* CdSn3Se4 (R-3m), neutral Sn-on-Se antisite (next to 6 Sn), 32-atom cell: DFT-r2SCAN computed E_LUMO − E_HOMO 0.000 eV
* Cd4FeOSe4 (I-4): MS-B86bl N(E) within ~0.4 eV of EF 0.129 states/eV per atom, electron spin polarization in an energy window around EF -89.06 %, largest local magnetic moment (spin contribution) 3.395 μB
* Rb3NaBe2F8 (P-3m1), neutral Rb monovacancy (12-fold site), supercell size: 28 atoms: HLE17 total spin moment ms of the cell 1 μB, largest local magnetic moment (spin contribution) 0.193 μB
* YMn2B2 (I4/mmm): DFT-HSE06 N(E) within ~0.4 eV of EF 0.319 states/eV per atom, electron spin polarization in an energy window around EF -6.92 %, largest local magnetic moment (spin contribution) 2.884 μB
* BaCaSn2O6 (Pmn2_1), neutral Ca antisite on the Ba site, 40-atom simulation cell, with respect to the elemental phases: optB88-vdW (remark: doubtful: it includes the strain energy of another functional's geometry) defect formation enthalpy ΔHf -0.45 eV
* In8N4P2SbAs (P1): DFT-PBEsol volume per atom 21.3 Å3/atom
* Zr3Se (I-4), (110)-oriented surface, 7.8 Å slab: DFT-HSE06 N(E) within ~0.2 eV of EF 0.696 states/eV per atom
* RuTlOCl4, neutral Tl monovacancy in a sheet, 28-atom simulation cell, with respect to the elemental phases: DFT-r2SCAN defect formation enthalpy ΔHf 2.41 eV
* ZnMoO4 (zinc molybdate) (C2/m), neutral Zn monovacancy (site 2 of 2), 24-atom simulation cell, with respect to the elemental phases: DFT-r2SCAN defect formation enthalpy ΔHf 5.61 eV
* PtRhNiAl3 (I4/mmm): HSE12s N(E) within ~0.4 eV of EF 0.267 states/eV per atom, largest normal-mode wavenumber at the simulation cell's Brillouin-zone center 367.2 cm⁻¹
* Mo5WSi2 (P-4m2): DFT-PBEsol incompressibility 273 GPa
* Cd2SnSiAs4 (I-4), Pb-on-Sn substitution, on 1 of 4 sublattice sites: DFT-HSE06 computed largest eigenvalue gap in the neighborhood of the Fermi level 0.701 eV, computed E_LUMO − E_HOMO 0.701 eV